Computed values

## Cu3Mn2Ta2O12 in Pn-3
r2SCAN+U results
lead of parallel spins over the best other order: -69 meV per magnetic atom

## orthorhombic AlCo2Nd in Pmma
r2SCAN meta-GGA results
remark: 4f moments left out; the magnetic order is undecided
lead of parallel spins over the best other order: 2 meV per magnetic atom

## tetragonal In2Mn6C3 in P42/m
r2SCAN meta-GGA results
lead of parallel spins over the best other order: 34 meV per magnetic atom

## monoclinic FeMg11GdSi11O36 in Pm
r2SCAN meta-GGA results
remark: the magnetic order is undecided
lead of parallel spins over the best other order: -10 meV per magnetic atom